First-principles data

product complex of the gas-phase silylation NbCp(CO)4 + SiH4 → Nb(SiH3)(CO)4 + CpH, singlet state / ωB97X-D3(BJ) / interatomic distance R(Nb-C) for the bond cleaved during the reaction: 2.31 angstrom / bond order (Mayer) of the Nb–C bond broken on going from reactants to products: 2.21 / interatomic distance R(H-Si) for the bond cleaved during the reaction: 4.55 angstrom / bond order (Mayer) of the H–Si bond broken on going from reactants to products: 0.00 / r_Nb–Si (bond formed during the reaction): 2.65 angstrom / niobium-silicon bond order from Mayer analysis for the bond that the reaction forms: 0.82